Computed values

Task: estimate the DFT (PBEsol) result for the band of the bend of OH bonded to Si (mixed with the C-C stretch of CH3 bonded to C; the lower in wavenumber of 2 such; 2 modes per cell) at the reacting site after the step O-SiMe3* + SiH2(NEt2)2 → O-SiH2(NEt2)* + SiMe3(NEt2) (earlier: SiMe3(NMe2) binds at O-H and loses NMe2 as HNMe2) on hydroxylated α-cristobalite SiO2(101) (single silanols, 4.9 OH/nm²) (lateral cell size 1.6 nm²) (remark: not checked against measurements; the product may have lower forms).
Answer: infrared intensity per cell for polarization perpendicular to the surface 17 km/mol